PBEsol run on PdCu2Ag in P4/mmm finished: minimum optical phonon frequency ω_min at the Γ point (imaginary modes negative) = 114.6 cm⁻¹
PBEsol run on BaZnIn in C2/m finished: heat of formation = -0.34 eV atom⁻¹
LDA run on CaSnS2 in Imma (remark: doubtful: it includes the strain energy of another functional's geometry) finished: heat of formation = -1.55 eV atom⁻¹
r2SCAN+rVV10 run on Ti2Rh2Co2ZnAl in P-4m2 finished: heat of formation = -0.67 eV atom⁻¹